Calculated properties

At the HSE06 level, the (11-20) surface of MgPb3S2Se2 in R3m (6.2 Å film) shows an electron affinity of 3.7 eV.
According to PBEsol, a neutral Te vacancy (site 3 of 9) in a sheet of Sc2Bi2Sb2Te9 (30-atom cell) (remark: doubtful) has an electron affinity of 4.5 eV.